{"formula": "orthorhombic ordered Hf1.5Ti1.5In", "sg": "No. 21", "xc": "PBEsol", "polycrystalline shear modulus in the Voigt-Reuss-Hill approximation [GPa]": 61.72, "aggregate Young's modulus Y (VRH) [GPa]": 156.8, "max. Γ phonon freq. (computed cell) [cm⁻¹]": 240.4, "mixing energy relative to Ti3In and Hf3In in the I4/mmm structure [meV per atom]": 23.16, "VRH Poisson's ratio": 0.270, "longitudinal sound velocity vl (polycrystalline) [km/s]": 4.482}
{"formula": "orthorhombic RuCu", "sg": "No. 51", "xc": "HSE06", "polycrystalline shear modulus in the Voigt-Reuss-Hill approximation [GPa]": 74.98, "aggregate Young's modulus Y (VRH) [GPa]": 200.4, "VRH Poisson's ratio": 0.337, "longitudinal sound velocity vl (polycrystalline) [km/s]": 5.345, "aggregate shear-wave velocity VS [km/s]": 2.653, "θD^el [K]": 378.7}
{"formula": "tetragonal GeTe3", "sg": "No. 123", "xc": "PET-OMAD-S (machine-learned potential)", "polycrystalline shear modulus in the Voigt-Reuss-Hill approximation [GPa]": 15.78, "aggregate Young's modulus Y (VRH) [GPa]": 42.99, "elastic modulus C11 [GPa]": 75.87, "elastic modulus C12 [GPa]": 63.91, "elastic modulus C13 [GPa]": 18.00, "elastic modulus C33 [GPa]": 116.7}
{"formula": "tetragonal ordered RbNa0.5Li0.5Se", "sg": "No. 115", "xc": "PET-MAD-S 1.6 (machine-learned potential)", "polycrystalline shear modulus in the Voigt-Reuss-Hill approximation [GPa]": 12.14, "aggregate Young's modulus Y (VRH) [GPa]": 31.02, "elastic modulus C11 [GPa]": 42.99, "elastic modulus C12 [GPa]": 10.45, "elastic modulus C13 [GPa]": 17.32, "elastic modulus C33 [GPa]": 33.28}
{"formula": "orthorhombic LaInSe2", "sg": "No. 38", "xc": "LDA", "polycrystalline shear modulus in the Voigt-Reuss-Hill approximation [GPa]": 38.21, "aggregate Young's modulus Y (VRH) [GPa]": 96.79, "VRH Poisson's ratio": 0.267, "longitudinal sound velocity vl (polycrystalline) [km/s]": 4.174, "aggregate shear-wave velocity VS [km/s]": 2.354, "θD^el [K]": 267.4}
{"formula": "monoclinic ordered Ga1.5Al0.5Se0.5Te2.5", "sg": "No. 8", "xc": "PET-OMat-S (machine-learned potential)", "polycrystalline shear modulus in the Voigt-Reuss-Hill approximation [GPa]": 14.94, "aggregate Young's modulus Y (VRH) [GPa]": 36.00, "VRH Poisson's ratio": 0.205, "longitudinal sound velocity vl (polycrystalline) [km/s]": 2.867, "aggregate shear-wave velocity VS [km/s]": 1.746, "θD^el [K]": 180.3}
{"formula": "trigonal Te4AsP3I4", "sg": "No. 156", "xc": "PET-OMat-S+D3(BJ) (machine-learned potential)", "polycrystalline shear modulus in the Voigt-Reuss-Hill approximation [GPa]": 14.29, "aggregate Young's modulus Y (VRH) [GPa]": 36.41, "elastic modulus C11 [GPa]": 62.07, "elastic modulus C12 [GPa]": 19.28, "elastic modulus C13 [GPa]": 12.76, "elastic modulus C33 [GPa]": 37.35}
{"formula": "Mg5S4Se", "sg": "R3m", "xc": "SevenNet-l3i5 (machine-learned potential)", "polycrystalline shear modulus in the Voigt-Reuss-Hill approximation [GPa]": 18.53, "aggregate Young's modulus Y (VRH) [GPa]": 49.88, "elastic modulus C11 [GPa]": 83.87, "elastic modulus C12 [GPa]": 41.75, "elastic modulus C13 [GPa]": 36.08, "elastic modulus C33 [GPa]": 90.87}
{"formula": "tetragonal BaNiGe", "sg": "No. 129", "xc": "MACE-MPA-0 (machine-learned potential)", "polycrystalline shear modulus in the Voigt-Reuss-Hill approximation [GPa]": 13.88, "aggregate Young's modulus Y (VRH) [GPa]": 34.55, "elastic modulus C11 [GPa]": 63.45, "elastic modulus C12 [GPa]": -5.65, "elastic modulus C13 [GPa]": 16.10, "elastic modulus C33 [GPa]": 27.46}
{"formula": "tetragonal CoFe8", "sg": "No. 139", "xc": "PET-OMat-S (machine-learned potential)", "polycrystalline shear modulus in the Voigt-Reuss-Hill approximation [GPa]": 77.69, "aggregate Young's modulus Y (VRH) [GPa]": 157.4, "elastic modulus C11 [GPa]": 205.4, "elastic modulus C12 [GPa]": -94.04, "elastic modulus C13 [GPa]": 43.95, "elastic modulus C33 [GPa]": 91.36}
{"formula": "rhombohedral Mn2YBiO6", "sg": "No. 146", "xc": "PBEsol", "polycrystalline shear modulus in the Voigt-Reuss-Hill approximation [GPa]": 52.28, "aggregate Young's modulus Y (VRH) [GPa]": 139.9, "elastic modulus C11 [GPa]": 264.7, "elastic modulus C12 [GPa]": 167.9, "elastic modulus C13 [GPa]": 95.18, "elastic modulus C33 [GPa]": 149.7}
{"formula": "triclinic ordered Sn0.25Ge0.75S2", "sg": "No. 1", "xc": "PBEsol", "polycrystalline shear modulus in the Voigt-Reuss-Hill approximation [GPa]": 10.80, "aggregate Young's modulus Y (VRH) [GPa]": 26.69, "max. Γ phonon freq. (computed cell) [cm⁻¹]": 412.3, "mixing energy relative to SnS2 and GeS2 in the P21 structure [meV per atom]": -6.581, "VRH Poisson's ratio": 0.236, "longitudinal sound velocity vl (polycrystalline) [km/s]": 3.087}
{"formula": "tetragonal Cs2Na2OIBr", "sg": "No. 107", "xc": "MACE-MPA-0 (machine-learned potential)", "polycrystalline shear modulus in the Voigt-Reuss-Hill approximation [GPa]": 5.09, "aggregate Young's modulus Y (VRH) [GPa]": 13.74, "elastic modulus C11 [GPa]": 27.68, "elastic modulus C12 [GPa]": 21.10, "elastic modulus C13 [GPa]": 3.77, "elastic modulus C33 [GPa]": 27.99}
{"formula": "tetragonal Mo2IrSi3", "sg": "No. 123", "xc": "MACE-MPA-0 (machine-learned potential)", "polycrystalline shear modulus in the Voigt-Reuss-Hill approximation [GPa]": 37.41, "aggregate Young's modulus Y (VRH) [GPa]": 106.2, "elastic modulus C11 [GPa]": 224.3, "elastic modulus C12 [GPa]": 200.4, "elastic modulus C13 [GPa]": 189.7, "elastic modulus C33 [GPa]": 430.1}
{"formula": "monoclinic Ba2CN2Cl2", "sg": "No. 12", "xc": "N12", "polycrystalline shear modulus in the Voigt-Reuss-Hill approximation [GPa]": 13.51, "aggregate Young's modulus Y (VRH) [GPa]": 36.25, "VRH Poisson's ratio": 0.342, "longitudinal sound velocity vl (polycrystalline) [km/s]": 3.870, "aggregate shear-wave velocity VS [km/s]": 1.898}
{"formula": "CsLiTiF6", "sg": "P312", "xc": "SevenNet-0 (machine-learned potential)", "polycrystalline shear modulus in the Voigt-Reuss-Hill approximation [GPa]": 10.51, "aggregate Young's modulus Y (VRH) [GPa]": 27.52, "elastic modulus C11 [GPa]": 42.52, "elastic modulus C12 [GPa]": 18.57, "elastic modulus C13 [GPa]": 15.48, "elastic modulus C33 [GPa]": 33.98}